When Mg4Sc6HfZr in I4/mmm is calculated with PET-MAD-S 1.6 (machine-learned potential), the incompressibility is 52 GPa.
When Ga-site Ir (IrGa) in InGaZnO4 in R3m (1 in 4) is calculated with r2SCAN+D3(BJ)-ATM, the net spin magnetic moment per cell is 2 Bohr magnetons.
When SrTcO3 in C2/m is calculated with MACE-MPA-0 (machine-learned potential), the heat of formation is -2.23 eV per atom.
We ran r²SCAN on the neutral Hf vacancy (VHf) (site 1 of 3) in Hf3Zr4CN6 in P1 (28-atom cell) and found that its density of states within about 0.4 eV of the Fermi energy is 0.241 states/eV per atom.
When an Ac4CoCl5(100) slab in Immm (8.0 Å film) is calculated with r2SCAN+rVV10, the E_vac − E_VBM is 2.75 eV.
We ran GGA-PBEsol on a Mn(111) slab in Pm-3n (4.1 Å film) (remark: doubtful) and found that its density of states within about 0.2 eV of the Fermi energy is 0.935 states/eV per atom, its spin polarization P close to the Fermi level is 44.82 % and its maximum atom-resolved spin moment is 3.300 Bohr magnetons.
When a (001)-oriented film of Au5Zn2Ga2 (about 10 Å thick (on the ordered crystal's own axes), with Ag for the outermost Au) is calculated with GGA-PBEsol, the density of states within about 0.2 eV of the Fermi energy is 0.253 states/eV per atom.
When a NaCd2InS4(100) slab in I-42m (9.0 Å film) is calculated with GGA-PBEsol, the EA is 4.31 eV.
When a LiBeAs(11-20) slab in P6_3mc (9.6 Å film) is calculated with GGA-PBEsol, the surface formation energy is 0.94 J/m².
We ran r²SCAN on vanadium-site Ta (Ta_V) (6-fold site) in V4C3Si in P6_3/mmc (4.17% Ta) and found that its lattice constant a is 2.941 Å, its unit-cell edge length c is 21.77 Å, its average bond length at the dopant site (6 nearest neighbors) is 2.147 Å and its ΔV/V (per-atom volumes) is 1.182 %.
We ran HSE on a neutral Nb vacancy (site 2 of 2) in Ti4Nb3N7 in C2/m (42-atom cell) and found that its density of states within about 0.4 eV of the Fermi energy is 0.271 states/eV per atom.
When Au-site Ag (AgAu) in CaAu2Zn2Ga2 in R-3m (12.5% Ag) is calculated with r²SCAN, the lattice constant a is 4.373 Å, the unit-cell edge length c is 24.42 Å, the average bond length at the dopant site (7 nearest neighbors) is 2.652 Å and the ΔV/V (per-atom volumes) is 0.104 %.
When the (100) surface of Mg3Hf2TiN6 in C2/m (19.8 Å film) is calculated with optB86b-vdW, the E_vac − E_VBM is 4.13 eV.
When a neutral Mg-on-Cd antisite (MgCd) (site 1 of 5) in Mg2Cd5STe6 in Cm (28-atom cell) is calculated with GW (G0W0 from PBEsol), the computed widest gap in the density of states around E_F is 1.633 eV and the computed E_LUMO − E_HOMO is 1.633 eV.
We ran r²SCAN on a neutral Pd vacancy in ThPdPb in F-43m (24-atom cell) and found that its computed E_LUMO − E_HOMO is 0.108 eV.
When Ti2VGe2 in P4/mbm is calculated with WC, the density of states within about 0.4 eV of the Fermi energy is 0.677 states/eV per atom.